First-principles data

Crystal	Space group	Theory	Result
CaAl12	I4/mmm	r²SCAN	spectral reflectance R(λ) at 450 nm 86 %; spectral reflectance R(λ) at 550 nm 86 %; spectral reflectance R(λ) at 633 nm 85 %; spectral reflectance R(λ) at 650 nm 85 %
C3H7MnNO7	P212121	r²SCAN+U+rVV10	formation energy -0.94 eV/atom